DFT results

Task: estimate the r2SCAN meta-GGA result for cubic Ta [Im-3m] (under a constant hydrostatic tension of 2 GPa, in shear on (112) along [-1-11], other stresses relaxed, stress and strain counted from the hydrostatic state) (remark: past the first instability in r2SCAN).
Answer: Ta–Ta distance for the most elongated Ta–Ta neighbor pair under 17.5% shear strain 3.615 angstrom, Ta–Ta distance for the most elongated Ta–Ta neighbor pair under 19% shear strain 3.641 angstrom, Ta–Ta distance for the most elongated Ta–Ta neighbor pair under 21% shear strain 3.678 angstrom and Ta–Ta distance for the most elongated Ta–Ta neighbor pair under 24.5% shear strain 3.744 angstrom